First-principles data

HISS run on carbon dangling bond back-bonded to three silicon atoms near the interface of SiO2 on the polar basal faces of 4H-SiC (model #3), 0.8 Å into the 4H-SiC from interface 2, the C face, (000-1), of 4H-SiC against SiO2, total charge +1, reaction: C-H + H in a bond of the channel → bare C + H2 (remark: one path at one site in one model; the bonds that change differ from those named; the same calculation in HSE06 missed its lab check) finished: initial-state total energy relative to the neutral dangling bond plus H2 in the gas phase plus a hole at the 4H-SiC valence-band top = -2.18 eV, ETS (ref. neutral dangling bond + H2(g) + h⁺ at the 4H-SiC VBM) = 0.40 eV, energy of the final state relative to the neutral dangling bond, gas-phase H2 and a hole at the 4H-SiC valence-band edge = 0.22 eV